{"formula": "La₂ReO₅", "sg": "I4/m, #87", "xc": "Boltzmann equation in r²SCAN", "relative coherence contribution to the lattice thermal conductivity at 300 K (BTE, r2SCAN) [%]": 6.56, "anisotropy factor κ_lat(max)/κ_lat(min) at T = 300 K from the BTE with the r2SCAN meta-GGA": 1.03, "minimum over directions of the lattice thermal conductivity κ_l at 300 K from r2SCAN Boltzmann transport [W/m·K]": 6.05, "mean phonon Γ/ω (r2SCAN, 300 K) [%]": 2.7, "directionally averaged lattice thermal conductivity κ_L at 300 K from the r2SCAN phonon BTE [W/m·K]": 6.12}
{"formula": "Ag₂MgGeO₄", "sg": "I-4, #82", "xc": "r²SCAN+rVV10", "remark": "with a line 92% as strong at 746 cm⁻¹", "wavenumber of the strongest IR band [1/cm]": 485}
{"formula": "knebelite (MnFeSiO₄)", "case": "temperature: 300", "xc": "r²SCAN+U", "relative weight of four-phonon processes in the scattering of heat-conducting phonons at 300 K (r2SCAN+U Boltzmann transport) [%]": 9.7, "mean free path at which the normalized cumulative κ_ph reaches 0.5 at 300 K in r²SCAN+U BTE calculations [nm]": 14.6}
{"formula": "CaSi₂O₅", "sg": "Pbam, #55", "xc": "r2SCAN", "r2SCAN-calculated ε_inf": 3.21}
{"formula": "Cu₂CdCl₄", "sg": "I-42m, #121", "xc": "HSE06", "net spin moment [μ_B/atom]": 0.00}
{"formula": "Zn2InSbO6", "sg": "R3", "xc": "HSE06", "computed band gap E_g [eV]": 3.15}
{"formula": "InSbTe₃", "sg": "R3m, #160", "xc": "HSEsol", "heat of formation [eV/atom]": -0.22}
{"formula": "Ca2V3O8", "sg": "C2/m", "xc": "r2SCAN", "remark": "the magnetic order is undecided", "net spin moment [μ_B/atom]": 0.23}